Calculated properties

tetragonal Hf₂Hg(001) surface (I4/mmm), another cut by r2SCAN+rVV10 → WF 4.14 eV